Computed values

1. (La, W) co-doped monoclinic ZrO2 (P21/c) with 12.5% La and 6.25% W on the cation sites, fully relaxed Zr26La4W2O64 supercell, one special quasi-random structure: HSE (remark: the monoclinic phase is strongly distorted) mean static relative permittivity at constant strain 26.8, smallest principal component of the clamped static dielectric tensor 19.3, intermediate principal value of the clamped static dielectric tensor 29.8, largest principal static relative permittivity ε^S 31.3
2. clean (110)-oriented GaAs surface, F atom (bonded to As of the surface) of reacted F2 (split into F (on As) and F (on Ga)), adsorbate coverage of 0.74 per nm²: r2SCAN ΔSCF on r2SCAN+rVV10 geometries (remark: not checked against measurements; other products may be lower) F 1s binding energy shift relative to F bonded to F in gas-phase F2 -7.37 eV, initial-state component of the F 1s binding-energy shift with respect to F bonded to one other F in the free F2 molecule -3.32 eV, final-state contribution to the F 1s core-level shift relative to F bonded to F in gas-phase F2 -4.05 eV
3. Si2N2O [Cmc21], Ni on Si's site, charge 0, spin 2, about C1 symmetry, nucleus: N with 2 Si at 1.75 to 1.76 Å and 1 Ni at 1.90 Å, 1.9 Å from the atom with the most spin: PBEsol on HSE06 geometries a_iso(¹⁴N) 11.6 MHz, ¹⁴N anisotropic hyperfine constant b (A∥ = a + 2b) 4.28 MHz, e²Qq/h (¹⁴N) 1.29 MHz, Voronoi atomic spin population ρ 0.648 electrons
4. periclase (MgO), magnesium-site tin (Sn_Mg), spin-polarized, total moment 0 μB at charge state +2 and 1 μB at charge state +1: DD-r2SCAN (remark: one charge is never the lowest (negative U)) configuration coordinate displacement ΔQ for the +2/+1 transition 1.38 amu^½ Å, largest atomic displacement between the +2 and +1 charge states 0.13 Å
5. amorphous Ga-Zn oxide (Ga:Zn = 1:5), Zn atom (bonded to 4 O at 1.95 to 2.09 Å) (the lower in coupling of 2 such), defect-free, quenched sample 6: LAK on r2SCAN geometries (remark: such values missed their lab check; a learned potential made the glass) ⁶⁷Zn quadrupolar coupling constant C_Q 35.5 MHz
6. an O vacancy near the interface of SiO2 on the polar faces of GaN, 1.1 Å into the amorphous SiO2 from interface 2, the N face, (000-1), of GaN against SiO2, total charge 0, reaction: Si-Si + HF → Si-F + H-Si: HSE (remark: one path at one site in one model; not checked against measurements) energy of the initial state with respect to the neutral site plus free HF -0.30 eV, relative energy of the final state (zero: separated neutral site and HF gas molecule) -0.15 eV
7. NO adsorbed on the Rh(100) surface: detailed balance with unit sticking on optB88-vdW//rev-vdW-DF2 (remark: the same calculation in rev-vdW-DF2 missed its lab check on binding energies) desorption rate constant at 200 °C, log10(k/s⁻¹) -11.6, desorption rate constant at 300 °C, log10(k/s⁻¹) -6.7, desorption rate constant at 400 °C, log10(k/s⁻¹) -3.3
8. In2O3 in non-crystalline form, reaction In-O + H2S → In-SH + H-O of one molecule with one In-O bond, product, typical 2.1 Å bond, attacked In [5 O], leaving O [4 In, 99°, 106° and 126° to the bond]: r2SCAN+rVV10 (remark: a learned potential made the glass; other bonds change too) internuclear distance r between the attacked indium and the leaving oxygen 2.99 Å, distance between the attacked In and the S of the molecule 2.62 Å, S–H distance (S from the molecule, H the transferred atom) 1.98 Å, d(O_leaving–H_transferred) 0.97 Å
9. MoHCl3···GeH3Cl product complex formed by gas-phase ligand exchange between MoCl4 and GeH4, in the S = 1 spin state: PW6B95-D3(BJ)//ωB97X-D3(BJ) (remark: not checked against measurements) H(298 K) − ΣH(free reactants, 298 K) 22.7 kJ mol⁻¹
10. amorphous 2:1:1 indium-gallium-zinc oxide, In atom (with a share of the trapped electrons; neighbours O at 2.14, 2.17, 2.21 and 2.39 Å; H at 2.30 Å; nearest metal Zn at 2.88 Å; 1.89 Å from the defect) at an O vacancy with one H 2.6 Å away (charge -1; as H on metal; the missing O was bonded to 2 In and 2 Zn; the metals nearest to the vacant site are Zn at 1.6 Å, In at 1.9 Å, In at 2.1 Å, Zn at 2.5 Å and Zn at 3.5 Å): HSE06 on r2SCAN geometries (remark: such values missed their lab check, which had only other elements; a learned potential made the glass; metals trap two of the electrons, and in HSE06 such forms are almost never as stable as charge +1) indium-115 quadrupolar coupling C_Q 248 MHz, electric field gradient asymmetry parameter 0.48
11. Si-C scission in Si(OH)3-C2H5 by H3O⁺-mediated hydrolysis in water, modelling a low-k film before or after plasma exposure, dissociative reaction path, 1 M etchant, 3 added explicit waters: r2SCAN-D4/SMD//B3LYP-D4 (remark: this method missed its lab check; probably too high, as the hydronium must stay beside the bond) Gibbs free energy of the reactant complex relative to the separated reactants at 25 °C 21.5 kJ mol⁻¹, Gibbs energy of the first transition state relative to the separated reactants (Si-C breaks and H transfer, 25 °C) 152.9 kJ/mol, relative Gibbs free energy of the intermediate at 25 °C (bond broken and not replaced, separated reactants = 0) 113.7 kJ mol⁻¹, relative Gibbs energy of the post-reaction complex (25 °C, separated reactants as zero) -64.0 kJ mol⁻¹
12. WN [Pm-3m], bound Cl–vacancy pair, with the vacancy on the W site,, Cl surrounded by 3 W and 7 N, with matrix N pushed off the regular sites: r²SCAN Bader charge on Cl -0.63 e, QTAIM atomic basin volume of Cl 16.5 Å^3